Calculated properties

With one-shot HSE06 on r2SCAN+rVV10 orbitals and geometries, we obtain for a freestanding ZrO₂ membrane with (1̄11) faces and 5 cation layers, derived from the monoclinic P21/c polymorph (with 3 HCl taken up on each face per 44 Å² cell) (remark: not checked against measurements; sensitive to the arrangement of H; the k-mesh can miss a band edge) an IP (average of both sides) of 8.78 eV, a χ (mean of both faces) of 4.14 eV and a theoretical band gap Eg (counting any surface states) of 4.64 eV.
With one-shot HSE06 on r2SCAN+rVV10 orbitals and geometries, we obtain for an unsupported (011) nanosheet comprising 4 cationic layers of orthorhombic Pca21-HfO₂ (polar axis c, bare) (remark: this method missed its lab check; it may have no barrier to the lower form; only metastable; the k-mesh can miss a band edge) a bulk-based ionization potential (IP) of the positive polar face of 7.05 eV and an ionisation energy I from bulk Ev at the surface with negative bound charge of 7.73 eV.
Calculations on a freestanding Hf₀.₅Zr₀.₅O₂ membrane with (010) faces and 6 cation layers, derived from the monoclinic P21/c polymorph (Hf and Zr in alternate planes, with 1 × (O added as a peroxide) on each face per 27 Å² cell) with HSE06 on r2SCAN+rVV10 geometries (remark: this method missed its lab check; the k-mesh can miss a band edge) yield an ionization energy from the bulk VBM averaged over both surfaces of 8.89 eV.